{"formula": "low-density a-InGaZnO4 (ρ = 5.53 g/cm³)", "case": "O atom (bonded to 1 In, 1 Ga and 1 Zn at 1.85 to 2.14 Å), melt-quench model no. 3, without defects", "xc": "r2SCAN with semicore states", "remark": "such values missed their lab check; a learned potential made the glass", "¹⁷O C_Q [MHz]": 5.25}